- α-cristobalite SiO2(101) with 4.9 Q³ silanols/nm², C atom (in C4H10Al; bonded to 2 H, C and Al; C-C 1.54 Å, C-Al 1.96 Å) of the adsorbed product of the step O-H* + AlEt3 → O-AlEt2* + C2H6, adsorbed at a surface density of 0.61 × 10¹⁴ per cm²: r2SCAN ΔSCF on r2SCAN+rVV10 geometries (remark: not checked against measurements; the product may have lower forms) C 1s core-level shift vs. C bonded to 2 H, C and Al in gas-phase Al(C2H5)3 -0.76 eV, initial-state part of the C 1s shift (relative to C bonded to 2 H, C and Al in gaseous AlEt3) -0.25 eV, final-state (screening) part of the C 1s shift (relative to C bonded to 2 H, C and Al in gaseous AlEt3) -0.51 eV